DFT results

Within r2SCAN, monoclinic Mg3Zn2O5 [C2/m, monoclinic] is found to have a lowest Γ-point phonon frequency excluding acoustic modes (imaginary reported as negative) of 139.2 cm^-1. trigonal Sn3S2Se2Te2 [P3m1, trigonal] was studied in rVV10, where its lowest Γ-point phonon frequency excluding acoustic modes (imaginary reported as negative) equals 18.17 cm^-1. Within HSE06, tetragonal HgCu4 [I4/m, tetragonal] (+2% uniaxial deformation along [110]) is found to have a lowest Γ-point phonon frequency excluding acoustic modes (imaginary reported as negative) of 97.26 cm^-1. Within PET-OMat-S (machine-learned potential), trigonal YScAu2Ge2 [P3m1, trigonal] (under biaxial strain of +1.6% in the (0001) plane, other dimensions fixed) is found to have a lowest Γ-point phonon frequency excluding acoustic modes (imaginary reported as negative) of 59.25 cm^-1. Within HSE06, hexagonal Ca3SeC3 [P-6m2, hexagonal] (-1.5% uniaxial deformation along [0001]) is found to have a lowest Γ-point phonon frequency excluding acoustic modes (imaginary reported as negative) of 88.94 cm^-1. Within r2SCAN, tetragonal InAl2NAs2 [I-4m2, tetragonal] (biaxially strained by +3% in the (001) plane) is found to have a lowest Γ-point phonon frequency excluding acoustic modes (imaginary reported as negative) of 69.76 cm^-1. CdHOBr [P63mc] (+3% biaxial strain in the (0001) plane) was studied in r2SCAN, where its lowest Γ-point phonon frequency excluding acoustic modes (imaginary reported as negative) equals 36.64 cm^-1, its mean high-frequency relative permittivity equals 3.843, its direction-averaged n(0) equals 1.960 and its birefringence n∥ − n⊥ relative to the optic axis equals -0.051. Within SevenNet-0 (machine-learned potential), cubic Ba2ZnSbO6 [Fm-3m, cubic] is found to have a lowest Γ-point phonon frequency excluding acoustic modes (imaginary reported as negative) of 75.84 cm^-1. Within r2SCAN, orthorhombic YNiB2 [Amm2, orthorhombic] (in the YNiC2 lattice) is found to have a lowest Γ-point phonon frequency excluding acoustic modes (imaginary reported as negative) of 167.2 cm^-1. cubic ZrCu2Zn [Fm-3m, cubic] was studied in r2SCAN, where its lowest Γ-point phonon frequency excluding acoustic modes (imaginary reported as negative) equals 136.2 cm^-1. Within PET-OMat-S (machine-learned potential), tetragonal MgZnPb2As4 [I-4, tetragonal] is found to have a lowest Γ-point phonon frequency excluding acoustic modes (imaginary reported as negative) of 45.23 cm^-1. orthorhombic bismuth(III) arsenate [Pbcn, orthorhombic] was studied in r2SCAN, where its lowest Γ-point phonon frequency excluding acoustic modes (imaginary reported as negative) equals 15.52 cm^-1, its mean high-frequency relative permittivity equals 4.843 and its direction-averaged n(0) equals 2.201. Experimentally, BiAsO4 (β, I41/a) has a refractive index of 2.2 (at 589 nm, only one index listed). cubic MgZr3P [Pm-3m, cubic] was studied in WC, where its lowest Γ-point phonon frequency excluding acoustic modes (imaginary reported as negative) equals 59.63 cm^-1. Within PET-MAD-S 1.6 (machine-learned potential), cubic NaPd2 [Fd-3m, cubic] is found to have a lowest Γ-point phonon frequency excluding acoustic modes (imaginary reported as negative) of 78.95 cm^-1. tetragonal La3YSc4Sb4 [I4mm, tetragonal] (sheared by +3.6% between the [001] and [100] axes) was studied in PET-MAD-S 1.6 (machine-learned potential), where its lowest Γ-point phonon frequency excluding acoustic modes (imaginary reported as negative) equals 68.79 cm^-1. Within N12, IrPdCuAl [F-43m] is found to have a lowest Γ-point phonon frequency excluding acoustic modes (imaginary reported as negative) of 146.5 cm^-1.